Calculated properties

| crystal | method | remark | distance to the nearest Co atom (at its lowest site) [Å] | height above the clean surface's outermost atom (at its lowest site) [Å] | Bader charge (at its lowest site) [e] | magnitude of its Hirshfeld spin moment (at its lowest site) [μB] |
|---|---|---|---|---|---|---|
| individual Co ad-atom on Co(0001) whose topmost layer has one in four atoms replaced by Zr | RPBE | the added element's arrangement is assumed | 2.29 | 1.09 | -0.33 | 1.99 |